Calculated properties

Crystal & Functional & Remark & Result \\
\hline
a-Ge–As–Se (38 at.% Ge, 28 at.% As and 34 at.% Se) & r²SCAN+rVV10 & a learned potential made the glass & density 4.800 g/cm³; Young's modulus 33.446 GPa; mean coordination 3.047; mean bond length 2.459 Å; formation energy -0.041 eV/atom \\
a-Hf-Y-Si-O-N (cation ratio Hf:Y:Si = 50:39:11, N/(N+O) = 0.13) & r²SCAN+rVV10 & a learned potential made the glass & density 7.22 g/cm³ \\
a-Si-Sr-Al-O-N (cation ratio Si:Sr:Al = 59:28:13, N/(N+O) = 0.21) & a learned potential & - & density 3.190 g/cm³; number density 70.618 atoms/nm³; mean coordination of the cations 4.860 \\
a-As–Sb–Te (6 at.% As, 17 at.% Sb and 77 at.% Te) & a learned potential & - & density 5.982 g/cm³; number density 29.182 atoms/nm³; mean coordination 2.924 \\
a-LaTiO$_{x}$ (La:Ti = 78:22) & r²SCAN+rVV10 & a learned potential made the glass & density 5.826 g/cm³; Young's modulus 85.723 GPa; mean coordination of the cations 6.355; mean bond length 2.372 Å; formation energy -3.661 eV/atom \\
a-In-Zn-O (cation ratio In:Zn = 93:7) & r²SCAN+rVV10 & a learned potential made the glass & density 6.78 g/cm³ \\
Co–Ta–Mo–C amorphous alloy (78 at.% Co, 11 at.% Ta, 5 at.% Mo and 6 at.% C) & r²SCAN & a learned potential made the glass & density 10.189 g/cm³; mean coordination 12.06; mean bond length 2.544 Å; formation energy 0.155 eV/atom \\
amorphous Bi53Ba31Hf16 oxide & r²SCAN+rVV10 & a learned potential made the glass & density 7.220 g/cm³; Young's modulus 40.932 GPa; mean coordination of the cations 5.237; mean bond length 2.392 Å; formation energy -2.212 eV/atom \\